First-principles data

Compound; Space group; System; Functional; Remark; Result
SnS2; I4_1/amd, No. 141; Ge_S, 1 in 16; r2SCAN+rVV10; doubtful: the moment doesn't fit the electron count, so bands are partly filled on this k-mesh; "net spin moment of the cell 0.667 μB; largest spin moment on one atom 0.216 μB"
YHBr2; R3m, No. 160; neutral V_H, 28-atom cell; r2SCAN+D3(BJ); -; "net spin moment of the cell 1 μB; largest spin moment on one atom 0.080 μB"
In2SeS; P6_3mc, No. 186; Sn_In (site 1 of 4), 1 in 24; r2SCAN+rVV10; doubtful: the moment doesn't fit the electron count, so bands are partly filled on this k-mesh; "net spin moment of the cell 0.875 μB; largest spin moment on one atom 0.134 μB"
KMg4Sb3; P4/mmm; Cu substituting for Mg, 1 in 16; DFT-r2SCAN; doubtful; "net spin moment of the cell 0.248 μB; largest spin moment on one atom 0.044 μB"
MgV4O10; P-1, No. 2; W_V (4-fold site), 1 in 8; DFT-r2SCAN; -; "net spin moment of the cell 5 μB; largest spin moment on one atom 1.165 μB"
AgAlTe2; I-42d; Fe substituting for Al, 10% Fe; TM; -; "net spin moment of the cell 4.997 μB; largest spin moment on one atom 3.439 μB"
Cd2ZnSSe2; Pm; neutral Cd vacancy (site 2 of 4), 48-atom cell; r2SCAN+D3(BJ)-ATM; doubtful: the moment doesn't fit the electron count, so bands are partly filled on this k-mesh; "net spin moment of the cell 1.226 μB; largest spin moment on one atom 0.205 μB"
CsLiCl2; P4/nmm; Te substituting for Cl (6-fold site), 1 in 16; optB88-vdW; -; "net spin moment of the cell 1.001 μB; largest spin moment on one atom 0.428 μB"
Ge; P4_32_12, No. 96; W_Ge (site 1 of 2), 1 in 48; DFT-PBEsol; doubtful: the moment doesn't fit the electron count, so bands are partly filled on this k-mesh; "net spin moment of the cell 1.245 μB; largest spin moment on one atom 0.692 μB"
La2Cu3MnGe4; C222; In substituting for Ge (site 1 of 3), 1 in 12; DFT-PBEsol; doubtful; net spin moment of the cell 11.3 μB
Mg2ZnWO6; R3, No. 146; Ga_Mg (site 2 of 2), 1 in 8; DFT-r2SCAN; -; "net spin moment of the cell 1 μB; largest spin moment on one atom 0.163 μB"
NaScAs2O7; C2, No. 5; Sn_As, 10% Sn; DFT-PBEsol; -; "net spin moment of the cell 1 μB; largest spin moment on one atom 0.240 μB"
α-CaB2H8; Fddd, No. 70; neutral V_B, 44-atom cell; vdW-DF-cx; -; "net spin moment of the cell 1 μB; largest spin moment on one atom 0.261 μB"
GaB2P2Sb; P3m1, No. 156; neutral B_i, 24-atom cell; DFT-PBEsol; doubtful; "net spin moment of the cell 0.192 μB; largest spin moment on one atom 0.016 μB"
Rb2LiInF6; Fm-3m; Sr substituting for Rb, 1 in 8; DFT-PBEsol; doubtful; "net spin moment of the cell 0.340 μB; largest spin moment on one atom 0.015 μB"
ceria (CeO2); Fm-3m; Pr substituting for Ce, 1 in 16; BEEF-vdW; -; "net spin moment of the cell 1 μB; largest spin moment on one atom 1.138 μB"
CoSb2O3Br2; -; S_O (site 2 of 2) in a sheet, 1 in 12; DFT-r2SCAN; not the ground state; "net spin moment of the cell 12 μB; largest spin moment on one atom 2.543 μB"
InGa7Te3Se5; P3m1; P substituting for Se (site 3 of 5), 1 in 15; DFT (LDA); doubtful; "net spin moment of the cell 0.000 μB; largest spin moment on one atom 0.000 μB"
Ruddlesden–Popper Ba3Sn2O7; -; Cr_Sn, 1 in 4; DFT-PBEsol; -; "net spin moment of the cell 2 μB; largest spin moment on one atom 1.692 μB"
NaAuI4O12; P1, No. 1; Ge_I (site 2 of 4), 1 in 8; r2SCAN+D3(BJ)-ATM; -; "net spin moment of the cell 1 μB; largest spin moment on one atom 0.267 μB"
Cs2HgI4; P2_1, No. 4; neutral Cs_i, 28-atom cell; DFT-r2SCAN; doubtful; net spin moment of the cell 0.997 μB
MnCoPtZn; F-43m, No. 216; Au_Co, 1 in 8; DFT-r2SCAN; doubtful; net spin moment of the cell 40.33 μB
Ba2H3Br; P-3m1, No. 164; S_Br, 1 in 9; DFT-PBEsol; doubtful: the k-mesh, or the interpolation on it, may be too coarse; "net spin moment of the cell 0.497 μB; largest spin moment on one atom 0.045 μB"
Ba2WO3F4; Cc, No. 9; H_O (site 2 of 3), 1 in 12; r2SCAN+D3(BJ)-ATM; -; "net spin moment of the cell 1 μB; largest spin moment on one atom 0.372 μB"